Computed values

## Sc₃AlN₄ in R3̄m
HSE06 results
calculated smallest direct gap: 2.661 eV